DFT results

Formula & Space group & Case & Functional & Remark & Result \\
\hline
bixbyite diindium trioxide & Ia-3 & Zr atom occupying an In lattice site, In site with C2 symmetry, charge state +1, free-carrier scattering neglected, defect concentration 1 × 10²⁰ cm⁻³ & r²SCAN + T-matrix and Boltzmann transport & this method missed its lab check on dopants that give free carriers; the defect's scattering is probably a little low & lattice thermal conductivity (LTC) at T = 200 K 22.5 W m-1 K-1; lattice thermal conductivity (LTC) at T = 400 K 9.49 W m-1 K-1; lattice thermal conductivity (LTC) at T = 600 K 6.27 W m-1 K-1 \\
amorphous Al2O3 with 7.2 OH per nm² & - & surface Al atom (bonded to 5 O, and to F of the adsorbate; 2.0 Å below the adsorbate-free surface's top heavy atom) beside intact adsorbed TaF5, coverage 0.90 per nm² & PBEsol ΔSCF on r²SCAN+rVV10 geometries & its lab check passed, but had no case like this; one small patch, and a learned potential made the glass; the surface is metastable, as it has a lower form; its calibration, in a metal, may not carry over; a bond of the surface opens & Al 2p3/2 BE (vs. E_vac of the adsorbate-free surface, one-point calibration to experiment) 79.39 eV \\
Pca2₁ ZrO2 with 6.25% La on cation sites, compensated by vacancies on 1.56% of O sites & - & (001) film, +1% epitaxial strain, one Zr30La2O63 SQS supercell & DFT (r2SCAN) & not checked against measurements & lattice parameter a 5.370 Å; b 5.150 Å; lattice parameter c 5.114 Å \\
ZnS (zinc monosulfide) & F-43m & shear displacement of 1/6[11-2] across the (111) slip plane, glide set, ε_zz = +3% with z normal to the slip plane, energies as enthalpies at the resulting constant σ_zz & LDA on r²SCAN geometries & not checked against measurements & unstable stacking energy, atoms relaxed only perpendicular to the fault plane 778 mJ/m²; generalized stacking fault energy (GSFE) at the end of the slip path, relaxed only normal to the fault plane 9.5 mJ/m² \\